Task: estimate the one-shot HSE06 on r²SCAN+rVV10 orbitals and geometries result for a free-standing (001) slab of polar orthorhombic (Pca21) ZrO2 with 6 cation layers (c as the polar axis, per 1×2 cell of area 53 Å²: 2 La replacing Zr in the innermost layers, 1 O missing, negative surface decorated with 2 H⁺ and positive surface with as many OH⁻) (remark: not checked against measurements; the doped film is only metastable; includes a rearrangement of a face).
Answer: La solution energy with hexagonal La2O3 as reactant and monoclinic ZrO2 as product 0.008 eV per La

Task: estimate the r²SCAN+rVV10 result for a free-standing (-111) slab of monoclinic (P21/c) Hf0.5Zr0.5O2 with 6 cation layers (Hf and Zr in alternate planes, bare, doped with 1 La for Hf and 1 F for O per 44 Å² cell, dopants in the second cation layer) (remark: not checked against measurements).
Answer: La dopant solution energy vs. hexagonal La2O3 and HF taken in and monoclinic HfO2 and H2O expelled 0.049 eV per La and change in vacuum-level discontinuity on dopant incorporation (surface near the dopants minus remote surface) 0.48 eV